A Hf atom (in C13H17HfO4; bonded to O and 6 C, and to 2 O of the surface) of the adsorbed product of the step O-Hf(MeCp)2(OMe)* + O3 → O-Hf(MeCp)(OMe)(MeCpO3)* (earlier: Hf(MeCp)2Me(OMe) binds at O-H and loses Me as CH4) on hydroxylated α-cristobalite SiO$_2$(101) (single silanols, 4.9 OH/nm²) (areal coverage of 0.61 per square nanometer) was studied in HSE06 ΔSCF on r²SCAN+rVV10 geometries (remark: its lab check passed, but had no case like this; its calibration, in a metal, may not carry over; the product may have lower forms; less sure for a transition metal in a compound), where its Hf 4f7/2 XPS peak position on a binding-energy scale zeroed at the adsorbate-free surface's vacuum level and calibrated with one measured line equals 21.86 eV. Within r²SCAN ΔSCF on r²SCAN+rVV10 geometries, a-HfO$_2$ (6.7 OH/nm²) (remark: its lab check passed, but had no case like this; one small patch, and a learned potential made the glass; its calibration, in a metal, may not carry over) is found to have a Hf 4f7/2 binding energy (interior line, about 6 Å deep, referenced to the vacuum level, calibrated to one measured line) of 20.53 eV. A Hf atom (bonded to 4 O, and to 3 O of the surface) of intact adsorbed Hf(OMe)4 on a-Al$_2$O$_3$ (7.2 OH/nm²) (areal coverage of 0.90 per square nanometer) was studied in HSE06 ΔSCF on r²SCAN+rVV10 geometries (remark: its lab check passed, but had no case like this; one small patch, and a learned potential made the glass; the surface is metastable, as it has a lower form; partly dissociated, with a bond stretched by over 18%; its calibration, in a metal, may not carry over; a bond of the surface opens; less sure for a transition metal in a compound), where its Hf 4f7/2 XPS peak position on a binding-energy scale zeroed at the adsorbate-free surface's vacuum level and calibrated with one measured line equals 21.76 eV.